Within r2SCAN+rVV10 + spin-orbit coupling, vacancy–substitutional complex V_Se–Mn_W in a freestanding 2H-WSe2 sheet (remark: such values missed their lab check) is found to have a charge-state transition level (2−/−) referenced to the VBM of 1.94 eV, a charge-state transition level (2−/−) under the CBM of -0.53 eV and an ε(-1/-2) vs. vacuum of -3.15 eV.
An O-for-C substitution in 4H-SiC (space group No. 186) (Wyckoff 2b site, 4-fold coordinated by Si, mean neighbour distance 1.88 Å) was studied in DD-RSH-CAM, where its charge-state transition level (+/2+) referenced to the VBM equals 2.18 eV, its charge-state transition level (+/2+) under the CBM equals 1.16 eV, its charge-state transition level (0/+) referenced to the VBM equals 2.59 eV and its donor ionization energy (0/+) equals 0.75 eV.